HSE12s gives MnPtCoAl in F-43m a theoretical band gap of 0.00 eV.
TPSS gives InGaAl8As4P6 in Pm, no. 6 an onset of strong absorption (10 per μm) of 3.016 eV, a reflectance at 589 nm of 29.52 %, a refractive index at 589 nm of 3.379, an extinction coefficient at 589 nm of 0.015, a refractive index at 193 nm of 1.322 and an extinction coefficient at 193 nm of 2.737.
rMS-RPBEl predicts that AlNb2Mo in Fm-3m, no. 225 has a density of states within about 0.2 eV of the Fermi level of 1.064 states/eV per atom, a mean Fermi velocity of 3.013 10⁵ m/s and an energy relative to the Immm structure of 50.12 meV/atom.
HISS gives Ba2Au3Pb4As in P-4m2, no. 115 (fixed Ba2Au3Sn4As cell) a theoretical band gap of 0.00 eV.